Simulation summary

SrLaI2Br2 (C2/c); r²SCAN+rVV10; quadrupole coupling size (La): 40.6 MHz; highest NQR line (La): 8.56 MHz; field gradient Vzz (I): 6.82 ×10²¹ V/m²; field gradient's asymmetry (I): 0.29; quadrupole coupling size (I): 113 MHz; highest NQR line (I): 33.5 MHz
TiMnGe (P-62m); r²SCAN; quadrupole coupling size (Mn): 9.66 MHz; highest NQR line (Mn): 2.84 MHz